Computed values

Within DFT-r2SCAN, Ga2HfMoO8 (space group Cm, #8) is found to have a theoretical E_gap of 1.90 eV.

A neutral yttrium vacancy defect (VY) in M'-yttrium tantalate (space group P2/c, #13) (24-atom cell, from the pure elements) was studied in PET-OMat-S (machine-learned potential), where its formation energy equals 14.14 eV.